Calculated properties

At the DFT (r2SCAN) level, MgSO3 (magnesium sulfite) in R-3 shows a cell volume per atom of 12 Å³ per atom.